{"compound": "Si(001)–SiO₂ interface model 3", "system": "Si atom (bonded to 3 Si at 2.38 to 2.40 Å; 0.0 Å from the defect's centre; 0.6 Å into the Si from the interface) at a Si dangling bond (backed by three Si) (charge -1; 0.6 Å into the Si from the interface) in a stack", "method": "PBEsol ΔSCF on HSE06 geometries", "remark": "atoms' shifts narrowly missed their lab check; one small model of the interface; the frozen core made Si's shifts 12% too large in test molecules", "Si 2p BE shift (zero at the mean line inside defect-free Si) [eV]": -1.19, "initial-state (IS) core-level shift ΔE_IS of Si 2p, with the mean binding energy inside the defect-free silicon taken as zero [eV]": -1.09, "total minus initial-state Si 2p binding energy shift, both relative to the interior average of the defect-free Si [eV]": -0.10}